Compound & Symmetry & Case & Functional & Remark & Substitution energy [eV] \\
\hline
Ti4SnC2P & P-6m2 & W substituting for Ti (site 2 of 2), 1 in 16 & PET-OMAD-S (machine-learned potential) & - & 1.36 \\
hexagonal InBi (indium bismuthide) & P6$_{3}$mc & Te replacing Bi (TeBi), 1 out of 18 & mBEEF & - & -0.30 \\
TaNi3 & P63/mmc & Nb substituting for Ta, 1 in 6 & HSE06 & - & 0.26 \\
hexagonal NbZr$_{3}$C$_{2}$N$_{2}$ & P-6m2 & W replacing Nb (WNb), 1 out of 4 & PBEsol & - & 0.89 \\
delta′-dititanium nitride & I4$_{1}$/amd & Mo replacing Ti (MoTi), 1 out of 20 & r2SCAN & - & 1.50 \\
hexagonal Ni$_{5}$Mo & P-62m & W replacing Mo (WMo), 1 out of 6 & r²SCAN+SOC & doubtful: it includes the strain energy of another functional's geometry & -0.07 \\
Heusler GaCo$_{2}$Ti & - & Nb replacing Ti (NbTi), 1 out of 8 & PBEsol & - & 0.89 \\
hexagonal ordered Sc$_{1.5}$Al$_{0.5}$N & P6$_{3}$/mmc & O replacing N (ON), 1 out of 16 & PBEsol & - & -2.38 \\